Computed values

Q: What does DFT-r2SCAN give for a (10-10)-oriented surface of 2H-CuAlO2 (12.3 Å thick film)?
A: The ionisation energy is 4.8 eV.

Q: What does HISS give for a (0 0 1)-oriented surface of intermetallic TiTa5 (P21/m) (16.0 Å thick film)?
A: The density of states within about 0.2 eV of the Fermi energy is 1.019 states/eV per atom.

Q: What does DFT-PBEsol give for the zirconium platinum silicide ZrPtSi (P63mc)?
A: The c33 is 217.1 GPa, the c44 is 91.60 GPa, the Poisson's ratio (Hill) is 0.306, the longitudinal sound velocity vl (polycrystalline) is 5.171 km s⁻¹, the shear sound speed (polycrystalline) is 2.732 km s⁻¹ and the θD from elastic constants is 355.1 K.

Task: estimate the DFT-r2SCAN result for Ca3W2N6 (I4/mmm).
Answer: density of states within about 0.4 eV of the Fermi energy 0.078 states/eV per atom

Q: What does TM give for intermetallic LaScZnIn (P42/mmc)?
A: The theoretical band gap is 0.0 eV.

Q: What does DFT-PBEsol give for a (1 1 0)-oriented surface of MgY3Pd2CuAl2 (Amm2) (3.8 Å thick film)?
A: The density of states within about 0.2 eV of the Fermi energy is 0.810 states/eV per atom.

Q: What does DFT (LDA) give for I incorporated on the Te sublattice (next to 3 Mg and 1 Zn) in MgZn2SeTe2 (P3m1) (1 out of 18)?
A: The theoretical widest band gap in the vicinity of the Fermi level is 0.552 eV and the theoretical energy of the lowest unoccupied state relative to the highest occupied state is 0.000 eV.

Q: What does BLYP give for a neutral missing Na atom in KNaNbOF5 (P4/nmm) (pure-element reservoirs, 36-atom supercell) (remark: doubtful: it includes the strain energy of another functional's geometry)?
A: The formation energy is 6.6 eV.

Task: estimate the DFT-PBEsol result for S incorporated on the O sublattice (next to 2 H and 1 Se) in CaH4SeO6 (C2/c) (1 out of 12).
Answer: energy at which optical absorption first reaches 10 per micrometre 4.497 eV, reflectance R at λ = 589 nm 9.583 %, real refractive index (589 nm) 1.897, k (589 nm) 0.000, real refractive index (193 nm) 1.964 and k (193 nm) 0.530

Q: What does PBEsol+D3 give for Ga6AsN5 (P31m) (remark: doubtful: it includes the strain energy of another functional's geometry)?
A: The ΔH_mix relative to GaN (P63mc) and GaAs (P63mc) is 119.8 meV per atom.

Task: estimate the PET-OMAD-S (machine-learned potential) result for a neutral missing Ta atom (14-fold site) in intermetallic Ta4Cu3 (P6/mmm) (Cu-rich environment, 28 atoms per supercell).
Answer: formation energy 2.2 eV

Q: What does SOGGA give for a (100) film of AgZn2GaS4 (about 11 Å thick ({110} on the underlying tetragonal axes))?
A: The theoretical direct gap Eg,dir is 1.585 eV.